Calculated properties

Q: What does r2SCAN give for the 96 O atoms in amorphous form of InGaZnO4 (quenched structure 1, no defects) (remark: not checked against measurements; a learned potential made the glass)?
A: The mean O 1s core-level binding-energy shift in the initial-state approximation for the 5 sites coordinated by 3 In and 1 Zn, referenced to the mean of all O sites is -0.10 eV, the mean O 1s core-level binding-energy shift in the initial-state approximation for the 8 sites coordinated by 1 In and 2 Ga, referenced to the mean of all O sites is 0.38 eV, the site-averaged initial-state O 1s core-electron binding energy (CEBE) shift in the 1 In + 2 Ga + 1 Zn coordination environment (4 sites, zero at the mean of all O) is 0.34 eV, the site-averaged initial-state O 1s core-electron binding energy (CEBE) shift in the 1 In + 1 Ga + 1 Zn coordination environment (16 sites, zero at the mean of all O) is -0.24 eV, the site-averaged initial-state O 1s core-electron binding energy (CEBE) shift in the 1 In + 1 Ga + 2 Zn coordination environment (5 sites, zero at the mean of all O) is 0.43 eV and the mean O 1s core-level binding-energy shift in the initial-state approximation for the 4 sites coordinated by 1 In and 3 Zn, referenced to the mean of all O sites is 0.13 eV.

Q: What does ωB97M-V//ωB97X-D3(BJ) give for the gas-phase dissociative electron attachment e⁻ + SiH3(NEtMe) → SiH2(NEtMe) + H⁻ (remark: not checked against measurements)?
A: The thermodynamic threshold energy at 0 K is 3.03 eV.

Task: estimate the r²SCAN ΔSCF on HSE06 geometries result for an N atom (bonded to 1 Al at 1.91 Å and 3 Ga at 1.95 to 2.11 Å; 3.1 Å from the defect's centre; 6.2 Å into the Al0.25Ga0.75N from the interface at the N face (000-1) of Al0.25Ga0.75N) at an N vacancy (charge -1; 6.1 Å into the Al0.25Ga0.75N from the interface at the N face (000-1) of Al0.25Ga0.75N) in a stack of (0001) Al0.25Ga0.75N capped with Al2O3 (remark: atoms' shifts narrowly missed their lab check; one small model of the interface; the glass has partly ordered).
Answer: N 1s core-level shift relative to the mean binding energy inside defect-free Al0.25Ga0.75N -0.45 eV

Q: What does r²SCAN + spin-orbit coupling give for LiSr2Ge3 (space group #69) (r2SCAN-relaxed structure, a < b < c)?
A: The product of bulk resistivity and electron mean free path for current along a, with constant mean free path is 60.0 ×10⁻¹⁶ Ω m², the (ρ₀λ)_b, constant mean free path is 161 ×10⁻¹⁶ Ω m², the resistivity–mean free path product for transport along c, constant-λ approximation is 100 ×10⁻¹⁶ Ω m² and the ρ×λ figure of merit (constant mean free path, from the isotropic average of the conductivity tensor) is 91.2 ×10⁻¹⁶ Ω m².